Computed values

- TaMoS₄ [Pmma], 2D form, 1 layer: HSE06+D3(BJ) calculated band gap Eg 0.0 eV
- Ru₂PtCuAl₂ [Cmmm]: DFT-HSE06 calculated band gap Eg 0.0 eV
- Ti2CoZn [P4/mmm], (110) surface, 4.2 Å film: DFT-HSE06 calculated band gap Eg 0.0 eV
- VCrMoMn3 [I4/mmm]: DFT-r2SCAN (remark: doubtful) calculated band gap Eg 0.0 eV
- Cs₄Sn₂Br₃ClI₄ [C2/m]: B1WC calculated band gap Eg 2.0 eV
- ZrICl [C2/m], 2D form, 1 layer: HSE06+D3 calculated band gap Eg 1.3 eV
- SnHgS₂ [P-3m1], (11-20) facet, 5.4 Å film: TM calculated band gap Eg 1.0 eV
- CsReF6 [R-3], (11-20) surface, 8.0 Å film: HISS calculated band gap Eg 3.1 eV
- BaTlSb [P6₃mc], (10-10) facet, 16.7 Å film: WC calculated band gap Eg 0.5 eV
- Ta5RhPt4 [P4/mmm], (101) surface, 5.5 Å film: DFT-PBEsol calculated band gap Eg 0.0 eV
- Hf₂Rh₂In [P4/mbm], (100) facet, 11.3 Å film: DFT-PBEsol calculated band gap Eg 0.0 eV
- LuZn2 [Imma], (110) surface, 3.7 Å film: HISS calculated band gap Eg 0.0 eV
- cesium hexafluorobromate(V) [R-3]: GW (G₀W₀@HSE06) calculated band gap Eg 7.8 eV
- CdZn4S3Te2 [Imm2], (010) surface, 4.1 Å film: HISS+SOC calculated band gap Eg 2.6 eV
- Mo4Cr5 [I4/mmm], (110) surface, 6.3 Å film: DFT-r2SCAN calculated band gap Eg 0.0 eV
- WNi₃ [P6₃/mmc]: DFT (LDA) calculated band gap Eg 0.0 eV
- LaHfNbN₃ [P2₁/m], (100) facet, 11.1 Å film: vdW-DF-C09 calculated band gap Eg 0.0 eV
- FePt₄Zn [P4/mmm], (110) facet, 3.9 Å film: PBEsol+DMFT calculated band gap Eg 0.0 eV
- potassium iododichloride [C2/c], (001) facet, 4.3 Å film: DFT-r2SCAN calculated band gap Eg 2.9 eV
- calcium wolframate [P2/c]: DFT-HSE06 calculated band gap Eg 5.1 eV
- Cs₂AgCuBr₆ [I4/mmm], (100) facet, 7.4 Å film: HISS+SOC calculated band gap Eg 1.6 eV
- Mn₅Ni [P-62m], (10-10) facet, 3.7 Å film: DFT-HSE06 calculated band gap Eg 0.0 eV
- Mg3IrCu [Cmcm], (100) surface, 6.7 Å film: DFT-HSE06 calculated band gap Eg 0.0 eV
- Au₃Sb₂ [Ibam], (010) facet, 11.3 Å film: DFT-HSE06 calculated band gap Eg 0.0 eV